At the r2SCAN+rVV10 level, an unsupported 6-cation-layer (100) slab cleaved from ferroelectric o-HfO2 (Pca21) (polar axis c, 1×2 cell, bare, doped with 2 Dy for Hf and 1 O vacancy per 51 Å² cell, dopants in the second cation layer) (remark: not checked against measurements) shows a solution energy per Dy, taking up bixbyite Dy2O3 and giving off monoclinic HfO2 of 0.481 eV per Dy and a change in E_vac(dopant side) − E_vac(far side) due to doping of -0.06 eV.